rhombohedral LaZn3AlTi3O12 (R-3), v_{O}^{×} defect, O-rich by r²SCAN -> formation energy E_f 5.7 eV
ScCo2Ge (Fm-3m) by r²SCAN -> net magnetization 0.0 μB/atom
orthorhombic Zr15N16 (011) (Pmma) by RPBE -> DFT-RPBE adsorption energy E_ads of C 3.37 eV
NaLiGa2Te4 (I-4), (101) surface, against: water by band alignment (HSE06, as a correction to r2SCAN+rVV10) (remark: from the mean of two faces 0.6 eV apart) -> energy difference EC − E(H⁺/H₂) at pH 7 (HSE06, vacuum scale) 0.78 eV, VBM offset below the O₂/H₂O redox level at pH 7 (HSE06) 0.45 eV, HSE06 limiting driving force for water splitting at pH 7 on the most stable surface 0.45 eV
Ca3Mo2O9 (Pnma) by r²SCAN -> E_f -2.7 eV/atom
orthorhombic PdSn3O8 (Cmmm) by r2SCAN+rVV10 -> elastic shear modulus 91 GPa, Young's modulus 240 GPa
triclinic Al2TiO5 (P-1), He_{i} defect by r²SCAN -> binding energy of a single interstitial He atom -1.81 eV, ΔV on adding one He atom 3.1 Å^3, Δμ_tot of the cell upon incorporation of a single He atom 0.00 Bohr magnetons
Pd2Se3 (Pmmn) by r2SCAN+rVV10 -> net magnetization 0.0 μB/atom
tetragonal Sr4O3(O2) (P4/mmm) by r²SCAN -> E_f -2.6 eV/atom
orthorhombic Mn2TaWN4 (Pmmn) by r²SCAN -> E_f -0.8 eV/atom
rhombohedral Ba3Mo2O9 (R-3c) by r2SCAN+U -> K0 76 GPa
orthorhombic KHf4Nb2N9 (001) (Cmcm) by r²SCAN -> ionization potential (IP) 3.4 eV
Ni2Cu7Be8Pb (P4/nmm) by GGA-PBEsol -> net magnetization 0.0 μB/atom
rhombohedral MgNi3Cu2 (10-17) (R3m) by r²SCAN -> surface energy σ 1.8 J/m2
Heusler Ni2HfGa (110) by r²SCAN (remark: on (110), N next to Hf, H to Hf and Ni) -> r2SCAN E_act for NH3_ads dissociation 0.80 eV, DFT-r2SCAN transition-state energy for bond cleavage in NH3 -0.57 eV, E_ads(dissociated NH3, adjacent fragments, r2SCAN) -2.22 eV
cubic Ta4C3N (Pm-3m) by r²SCAN -> ρ_calc 14.63 g cm⁻³, energy above the lowest-energy combination of other phases 81 meV per atom, cohesive energy of the solid 8.21 eV/atom, total density of states (TDOS) at EF 0.33 per eV per atom